[r²SCAN+rVV10 with HSE06 band edges] 1L WS₂/graphite (remark: this method failed a lab check: a barrier's change between two contacts, against spectra): Φ_Bn = 0.718 eV, Φ_Bp = 1.35 eV